Simulation summary

NaHf5Te10 (P-1), (01-1) surface, another cut
functional: r²SCAN+rVV10
surface energy: 0.21 J/m2

SrCu2GeS4 (I-42m), (001) surface
functional: DFT (r2SCAN)
ΔE_ads(H2O) with the XC functional of this run: -0.67 eV

intermetallic NbNi4(001) slab (Imma)
functional: the study of adsorption in the RPA (on RPBE's orbitals and structures)
RPA site-preference energy of CO (top minus best other site): -0.04 eV

La3Ni4Si4 (Immm)
functional: DFT (r2SCAN)
mean E_vac for a set of vacancies: 1.67 eV